Computed values

the reaction CHCCH(CH)O* → CHCHO* + CHC* on Ir(100) | rev-vdW-DF2 | C–C separation in the transition state of the bond undergoing scission 2.01 Å | absolute value of the transition-state imaginary frequency, frozen slab 435 cm-1 | transition-state net Bader charge of the adsorbate -0.87 e | ΔZPE‡ (forward) -0.08 eV